Crystal  Symmetry  Case  Method  Surface formation energy [J/m^2]
Ba₂CaB₂O₆ (100) surface  No. 12  film thickness 12.6 Å  GGA-PBEsol  0.87